Calculations on HfCl4 adsorbed on a full inhibitor layer of benzotriazole (bound by benzotriazole → C6H4N3* + ½ H2; 4.7 per nm²), less one molecule per cell, on Cu (111), bare (1.48 nm² cell) with transition-state theory on r2SCAN+rVV10 (remark: not checked against measurements; the inhibitors move aside, over an unknown barrier; with estimated vibrations) yield an Arrhenius Ea for molecular desorption at 250 °C of 1.53 eV, a log10 of the pre-exponential factor for molecular desorption in s⁻¹ at 250 °C of 16.8, a decadic logarithm of the molecular desorption rate constant in s⁻¹ at 150 °C of -1.4, a decadic logarithm of the molecular desorption rate constant in s⁻¹ at 250 °C of 2.1 and a decadic logarithm of the molecular desorption rate constant in s⁻¹ at 350 °C of 4.5.
With transition-state theory on HSE06-D3(BJ)//r2SCAN+rVV10, we obtain for HfCl4 adsorbed on a-Al2O3 with 7.2 F/nm² (1.11 nm² cell) (remark: not checked against measurements; includes a rearrangement of the surface; one patch of a glass that a learned potential made; the slab has a lower form) an Arrhenius Ea for molecular desorption at 250 °C of 1.57 eV, a decadic logarithm of the molecular desorption rate constant in s⁻¹ at 150 °C of -0.8, a decadic logarithm of the molecular desorption rate constant in s⁻¹ at 250 °C of 2.8, a decadic logarithm of the molecular desorption rate constant in s⁻¹ at 350 °C of 5.2 and a decadic logarithm of the molecular desorption rate constant in s⁻¹ at 450 °C of 6.9.
With transition-state theory on ωB97M-V//r2SCAN+rVV10, we obtain for bis(ethylcyclopentadienyl)ruthenium adsorbed on a full inhibitor layer of butanethiol (bound by BuSH + OH* → C4H9S* + H2O; 3.3 per nm²), less one molecule per cell, on amorphous HfO2 with 6.7 OH per nm² (1.19 nm² cell) (remark: not checked against measurements; one patch of a glass that a learned potential made; with estimated vibrations) an Arrhenius Ea for molecular desorption at 250 °C of 1.08 eV, a decadic logarithm of the molecular desorption rate constant in s⁻¹ at 150 °C of 5.4, a decadic logarithm of the molecular desorption rate constant in s⁻¹ at 250 °C of 7.8 and a decadic logarithm of the molecular desorption rate constant in s⁻¹ at 350 °C of 9.5.
Calculations on RuO4 adsorbed on bare TiN(100) (1.16 nm² cell) with transition-state theory on optB88-vdW//r2SCAN+rVV10 (remark: not checked against measurements; the adsorbed molecule has a nearly broken bond) yield an Arrhenius Ea for molecular desorption at 250 °C of 7.64 eV, a decadic logarithm of the molecular desorption rate constant in s⁻¹ at 150 °C of -73.5, a decadic logarithm of the molecular desorption rate constant in s⁻¹ at 250 °C of -56.1, a decadic logarithm of the molecular desorption rate constant in s⁻¹ at 350 °C of -44.3 and a decadic logarithm of the molecular desorption rate constant in s⁻¹ at 450 °C of -35.8.
With transition-state theory on HSE06-D3(BJ)//r2SCAN+rVV10, we obtain for (cyclopentadienyl)tris(dimethylamido)hafnium adsorbed on a full inhibitor layer of butanoic acid (bound by nPrCOOH + NH2* → C4H7O2* + NH3; 4.3 per nm²) on a-Si3N4 with an areal density of 4.3 per nm² for NH2 and 4.3 per nm² for NH (1.16 nm² cell) (remark: not checked against measurements; one patch of a glass that a learned potential made; the slab has a lower form; with estimated vibrations) an Arrhenius Ea for molecular desorption at 250 °C of 0.74 eV, a decadic logarithm of the molecular desorption rate constant in s⁻¹ at 150 °C of 10.2, a decadic logarithm of the molecular desorption rate constant in s⁻¹ at 250 °C of 11.9 and a decadic logarithm of the molecular desorption rate constant in s⁻¹ at 350 °C of 13.1.
With transition-state theory on r2SCAN+rVV10, we obtain for triethylaluminium adsorbed on a full inhibitor layer of (dimethylamino)trimethylsilane (bound by SiMe3(NMe2) → SiC5H14N* + ½ H2; 2.0 per nm²) on Mo (110), bare (1.54 nm² cell) (remark: not checked against measurements; the inhibitors move aside, over an unknown barrier; with estimated vibrations) an Arrhenius Ea for molecular desorption at 250 °C of 1.63 eV, a log10 of the pre-exponential factor for molecular desorption in s⁻¹ at 250 °C of 19.9, a decadic logarithm of the molecular desorption rate constant in s⁻¹ at 150 °C of 0.5, a decadic logarithm of the molecular desorption rate constant in s⁻¹ at 250 °C of 4.2 and a decadic logarithm of the molecular desorption rate constant in s⁻¹ at 350 °C of 6.7.
With transition-state theory on r2SCAN+rVV10, we obtain for tricarbonyl(2,3-dimethylbutadiene)ruthenium adsorbed on a full inhibitor layer of aniline (bound by aniline → C6H6N* + ½ H2; 1.9 per nm²) on Ru (0001), bare (1.57 nm² cell) (remark: not checked against measurements; it binds more strongly between the inhibitors; with estimated vibrations) an Arrhenius Ea for molecular desorption at 250 °C of 0.77 eV, a log10 of the pre-exponential factor for molecular desorption in s⁻¹ at 250 °C of 18.4, a decadic logarithm of the molecular desorption rate constant in s⁻¹ at 150 °C of 9.2, a decadic logarithm of the molecular desorption rate constant in s⁻¹ at 250 °C of 11.0 and a decadic logarithm of the molecular desorption rate constant in s⁻¹ at 350 °C of 12.2.
With transition-state theory on r2SCAN+rVV10, we obtain for tricarbonyl(1,3-cyclohexadiene)ruthenium adsorbed on a full inhibitor layer of acetic acid (bound by AcOH + OH* → C2H3O2* + H2O; 3.4 per nm²) on amorphous SiO2 with 4.1 OH/nm² (1.45 nm² cell) (remark: not checked against measurements; one patch of a glass that a learned potential made; the slab has a lower form; with estimated vibrations) an Arrhenius Ea for molecular desorption at 250 °C of 0.62 eV, a log10 of the pre-exponential factor for molecular desorption in s⁻¹ at 250 °C of 18.1, a decadic logarithm of the molecular desorption rate constant in s⁻¹ at 150 °C of 10.6, a decadic logarithm of the molecular desorption rate constant in s⁻¹ at 250 °C of 12.1 and a decadic logarithm of the molecular desorption rate constant in s⁻¹ at 350 °C of 13.0.
Calculations on WOCl4 adsorbed on a full inhibitor layer of butanethiol (bound by BuSH → C4H9* + S* + ½ H2; 2.7 per nm²), less one molecule per cell, on bare W(110) (1.48 nm² cell) with transition-state theory on optB88-vdW//r2SCAN+rVV10 (remark: not checked against measurements; with estimated vibrations) yield an Arrhenius Ea for molecular desorption at 400 °C of 3.44 eV, a decadic logarithm of the molecular desorption rate constant in s⁻¹ at 250 °C of -15.4, a decadic logarithm of the molecular desorption rate constant in s⁻¹ at 400 °C of -8.0 and a decadic logarithm of the molecular desorption rate constant in s⁻¹ at 550 °C of -3.3.
Calculations on MoCl5 adsorbed on bare NiAl(110) (0.92 nm² cell) with transition-state theory on optB88-vdW//r2SCAN+rVV10 (remark: not checked against measurements) yield an Arrhenius Ea for molecular desorption at 250 °C of 3.12 eV, a decadic logarithm of the molecular desorption rate constant in s⁻¹ at 150 °C of -19.4, a decadic logarithm of the molecular desorption rate constant in s⁻¹ at 250 °C of -12.3, a decadic logarithm of the molecular desorption rate constant in s⁻¹ at 350 °C of -7.4 and a decadic logarithm of the molecular desorption rate constant in s⁻¹ at 450 °C of -4.0.
With transition-state theory on HSE06-D3(BJ)//r2SCAN+rVV10, we obtain for tris(acetylacetonato)ruthenium adsorbed on amorphous Ta2O5 with 4.7 OH per nm² (1.27 nm² cell) (remark: not checked against measurements; crowded by its periodic images; one patch of a glass that a learned potential made; the slab has a lower form) an Arrhenius Ea for molecular desorption at 250 °C of 2.01 eV, a decadic logarithm of the molecular desorption rate constant in s⁻¹ at 150 °C of -2.2, a decadic logarithm of the molecular desorption rate constant in s⁻¹ at 250 °C of 2.4, a decadic logarithm of the molecular desorption rate constant in s⁻¹ at 350 °C of 5.4 and a decadic logarithm of the molecular desorption rate constant in s⁻¹ at 450 °C of 7.7.
With transition-state theory on r2SCAN+rVV10, we obtain for GeCl4 adsorbed on amorphous Si2N2O slab bearing NH2 (1.7 nm⁻²), OH (3.4 nm⁻²) and NH (3.4 nm⁻²) (1.18 nm² cell) (remark: not checked against measurements; includes a surface proton's move; one patch of a glass that a learned potential made; the slab has a lower form) an Arrhenius Ea for molecular desorption at 250 °C of 0.61 eV, a log10 of the pre-exponential factor for molecular desorption in s⁻¹ at 250 °C of 17.6, a decadic logarithm of the molecular desorption rate constant in s⁻¹ at 150 °C of 10.3, a decadic logarithm of the molecular desorption rate constant in s⁻¹ at 250 °C of 11.7 and a decadic logarithm of the molecular desorption rate constant in s⁻¹ at 350 °C of 12.6.
With transition-state theory on ωB97M-V//r2SCAN+rVV10, we obtain for MoO2Cl2 adsorbed on a full inhibitor layer of (dimethylamino)trimethylsilane (bound by SiMe3(NMe2) + H* → SiC3H9* + C2H7N; 2.7 per nm²), less one molecule per cell, on OH-terminated a-MoO3 (4.1 OH/nm²) as a model for molybdenum native oxide (1.46 nm² cell) (remark: not checked against measurements; one patch of a glass that a learned potential made; with estimated vibrations) an Arrhenius Ea for molecular desorption at 400 °C of 0.93 eV, a decadic logarithm of the molecular desorption rate constant in s⁻¹ at 250 °C of 9.1, a decadic logarithm of the molecular desorption rate constant in s⁻¹ at 400 °C of 11.1 and a decadic logarithm of the molecular desorption rate constant in s⁻¹ at 550 °C of 12.4.
With transition-state theory on ωB97M-V//r2SCAN+rVV10, we obtain for methoxo(methyl)bis(methylcyclopentadienyl)hafnium adsorbed on amorphous TiO2 with 4.1 OH/nm² (1.46 nm² cell) (remark: not checked against measurements; one patch of a glass that a learned potential made) an Arrhenius Ea for molecular desorption at 250 °C of 1.60 eV, a decadic logarithm of the molecular desorption rate constant in s⁻¹ at 150 °C of 2.8, a decadic logarithm of the molecular desorption rate constant in s⁻¹ at 250 °C of 6.4, a decadic logarithm of the molecular desorption rate constant in s⁻¹ at 350 °C of 8.9 and a decadic logarithm of the molecular desorption rate constant in s⁻¹ at 450 °C of 10.7.
Calculations on tricarbonyl(trimethylenemethane)ruthenium adsorbed on a full inhibitor layer of aniline (bound by aniline → C6H6N* + H*; 2.7 per nm²), less one molecule per cell, on bare Pnma-NiSi(010) (b < a, c) (1.13 nm² cell) with transition-state theory on r2SCAN+rVV10 (remark: not checked against measurements; the slab has a lower form; with estimated vibrations) yield an Arrhenius Ea for molecular desorption at 250 °C of 0.75 eV, a log10 of the pre-exponential factor for molecular desorption in s⁻¹ at 250 °C of 17.6, a decadic logarithm of the molecular desorption rate constant in s⁻¹ at 150 °C of 8.6, a decadic logarithm of the molecular desorption rate constant in s⁻¹ at 250 °C of 10.3 and a decadic logarithm of the molecular desorption rate constant in s⁻¹ at 350 °C of 11.5.